First-principles data

Li2PtAl [Fm-3m]; r2SCAN; net spin moment 0.00 μB/atom
Na3LaO3 [P-31m]; r2SCAN; net spin moment 0.00 μB/atom
Ca4Ir7Ge6 [Im-3m]; r2SCAN; net spin moment 0.00 μB/atom
NaLiCu2O2 [Imm2]; r2SCAN; net spin moment 0.00 μB/atom
FeSi(PO4)2 [C2/m]; r²SCAN+U; net spin moment 0.00 μB/atom
MnFe3Ge2 [P-3m1]; r²SCAN+rVV10; net spin moment 1.51 μB/atom
SrGd6Pd3 [P63mc]; r2SCAN; net spin moment 4.80 μB/atom
YCuGe [P-6m2]; r2SCAN; net spin moment 0.00 μB/atom
Fe9Rh3Ir4 [Pm-3m]; r2SCAN; net spin moment 2.26 μB/atom
NiTcO3 [Pnna]; r²SCAN+U; net spin moment 0.00 μB/atom
Sc2FeGa [Fm-3m]; r2SCAN; net spin moment 0.00 μB/atom
NaCoS2 [I4/mcm]; r2SCAN; net spin moment 0.00 μB/atom
LiSnSe2 [P-3m1]; r²SCAN+rVV10; net spin moment 0.00 μB/atom
SrBi2F8 [R-3m]; PBE0; net spin moment 0.00 μB/atom
sodium orthostannate (Na4SnO4) [P-421c]; r2SCAN; net spin moment 0.00 μB/atom
NaTl3Cl4 [I-43m]; r²SCAN+rVV10; net spin moment 0.00 μB/atom